Simulation summary

Q: What does GGA-PBEsol give for the lead bismuth tantalum oxide Pb$_{2}$BiTaO$_{6}$ in Pmm2, orthorhombic?
A: The volume is 16.7 Å³ per atom.